{"compound": "p(2×2)-reconstructed Si(100) slab (initially adsorbate-free, tilted dimers) with HF added at an areal density of 0.8 nm⁻²", "system": "recoil ejection of SiF from the surface, kick along the outward normal to the group SiF as a whole, which has 3 Si-Si bonds to the surface and whose Si lies 1.49 Å below the highest atom, 1.18 nm² cell at 0 K", "method": "r²SCAN", "mean length of its Si-Si bonds to the surface (before the kick) [Å]": 2.37, "Si-F bond length within the group (before the kick) [Å]": 1.62, "net Bader charge on the group before the kick [e]": -0.02}
{"compound": "reaction SiI* → I* + Si* on Ni/Si-terminated NiSi(010) (axes b < a < c)", "method": "harmonic transition-state theory on r²SCAN+rVV10//rev-vdW-DF2", "remark": "the same calculation in rev-vdW-DF2 missed its lab check on barriers; the saddle is mainly another motion than the bond's breaking", "base-10 logarithm of the forward reaction rate constant in s⁻¹ at 200 °C": 8.6, "base-10 logarithm of the forward reaction rate constant in s⁻¹ at 300 °C": 9.3, "base-10 logarithm of the forward reaction rate constant in s⁻¹ at 400 °C": 9.8, "log10 of the reverse rate constant in s⁻¹ at 300 °C, per site at unit coverages": 6.9}
{"compound": "amorphous InGaZnO4 (cooled at 270 K/ps)", "system": "O atom (bonded to 2 In, 1 Ga and 1 Zn at 1.84 to 2.32 Å), defect-free, quenched sample 2", "method": "r²SCAN", "remark": "such values missed their lab check; a learned potential made the glass; the sign means little, as η is near 1", "¹⁷O C_Q [MHz]": 3.56, "EFG tensor asymmetry": 0.92}
{"compound": "amorphous In₂O₃", "system": "In atom (bonded to 5 O; 2.58 Å from the defect) at an O vacancy holding two H (charge +2; as one H on metal and a hydroxyl; the missing O was bonded to 4 In; nearest metals In at 2.1 Å, In at 2.5 Å, In at 2.8 Å, In at 2.9 Å and In at 3.5 Å)", "method": "LAK on r²SCAN geometries", "remark": "such values missed their lab check, which had only other elements; a learned potential made the glass", "¹¹⁵In nuclear quadrupole coupling constant (C_Q) [MHz]": 348}
{"compound": "isolated system of one neutral argon atom and one neutral chromium atom", "system": "lowest electronic state found, positive if the Cr end is positive", "method": "scalar-relativistic r²SCAN", "dipole moment with the atoms 3 Å apart [D]": -1.07}
{"compound": "(bis(trimethylsilyl)amido)diethylindium adsorbed on α-cristobalite SiO2(101) with 4.9 single silanols per nm²", "system": "coverage 0.61 per nm², intact", "method": "HSE06-D3//r²SCAN+rVV10", "remark": "the same calculation in r2SCAN+rVV10 missed its lab check", "adsorption energy, defined as E(adsorbate/surface) − E(surface) − E(free adsorbate) [eV]": -1.27}
{"compound": "gaseous TaOI", "system": "name: iodooxotantalum", "method": "B2GP-PLYP-D3(BJ)//ωB97X-D3(BJ)", "remark": "the singlet is spin-contaminated, so the true gap may differ much; a ground state's spin is unsure", "singlet–triplet electronic energy gap (ES − ET) [eV]": 0.06}
{"compound": "V-doped 2H-MoSe₂ (P63/mmc) with 2% of Mo sites substituted (3.2×10²⁰ cm⁻³)", "system": "bulk layered crystal, periodic array of neutral dopants, at the undoped r2SCAN+rVV10 lattice", "method": "r²SCAN+rVV10", "remark": "not checked against measurements", "average linear lattice strain if the cell were allowed to relax [%]": -0.086, "relative change in lattice parameter c on relaxing the cell [%]": -0.424, "lattice strain ε⊥c for an unconstrained cell [%]": 0.084, "linear lattice strain per unit dopant concentration [Å^3]": -2.65, "calculated lattice-strain contribution to the doping-induced band gap change [eV]": -0.023}